Calculated properties

## orthorhombic Nb3N5 (Cmcm), (001) surface plane, 15.5 Å film
LDA results
remark: doubtful: it includes the strain energy of another functional's geometry
surface energy: 1.9 J m⁻²

## B2 AlIr, (110) surface plane, 4.2 Å film
PBE results
remark: doubtful: it includes the strain energy of another functional's geometry
surface energy: 2.1 J m⁻²

## tetra-auricupride (CuAu), (110) surface plane, 8.0 Å film
RPBE results
remark: doubtful: it includes the strain energy of another functional's geometry
surface energy: 1.2 J m⁻²

## D022 NbAl3 (I4/mmm), (100) surface, 5.8 Å film
r2SCAN results
surface energy: 2.2 J m⁻²

## beta-Si3N4 (P63/m), (0001) surface, 4.4 Å film
AM05 results
remark: doubtful: it includes the strain energy of another functional's geometry
surface energy: 3.1 J m⁻²
observed: Si3N4 (phase not stated): mean surface energy 1.8 J/m² (clean powder surface)

## rock-salt ZrN (Fm-3m), (001) surface, 13.8 Å film
PBEsol results
remark: doubtful: it includes the strain energy of another functional's geometry
surface energy: 1.7 J m⁻²

## zinc-blende InP, (110) surface plane, 10.5 Å film
WC results
remark: doubtful: it includes the strain energy of another functional's geometry
surface energy: 0.7 J m⁻²
observed: surface energy 0.86 J/m² ((110) face, fracture surface energy)

## orthorhombic Fe2KS3 (Cmcm), (110) surface plane, 6.7 Å film
PBEsol results
remark: doubtful
surface energy: 0.2 J m⁻²

## tetragonal ZrCo2Si2 (I4/mmm), (100) surface plane, 7.4 Å film
PET-OMat-S (machine-learned potential) results
surface energy: 2.4 J m⁻²

## t-ZrO2, (100) surface plane, 3.6 Å film
rigid-ion Morse (force field) results
remark: doubtful
surface energy: 2.2 J m⁻²
observed: ZrO2 (tetragonal, P42/nmc): mean surface energy 0.9 J/m² (nanostructure, surface enthalpy, nanocrystalline samples, area from XRD crystallite size, oxide melt solution calorimetry)

## anti-K2NiF4-type Bi2Ca4O, (100) surface plane, 7.1 Å film
LDA results
remark: doubtful: it includes the strain energy of another functional's geometry
surface energy: 1.1 J m⁻²

## orthorhombic Ta2O5 (Cmmm), (010) surface plane, 19.7 Å film
PBEsol results
remark: doubtful: it includes the strain energy of another functional's geometry
surface energy: 0.8 J m⁻²

## Cu2NiSn (Cmcm), (001) surface, 6.5 Å film
AM05 results
surface energy: 1.5 J m⁻²

## cubic Ag (Fm-3m), (001) surface plane, 6.1 Å film
PBE results
surface energy: 0.8 J m⁻²
observed: Ag (Fm-3m): mean surface energy 1.14 J/m² (crystal-vapor)

## rhombohedral PdCo (R-3m), (10-10) surface plane, 3.9 Å film
r2SCAN+rVV10 results
remark: doubtful: it includes the strain energy of another functional's geometry
surface energy: 2.0 J m⁻²

## orthorhombic Ta2S5 (Pmmn), (010) surface plane, 21.9 Å film
PBEsol results
surface energy: 0.6 J m⁻²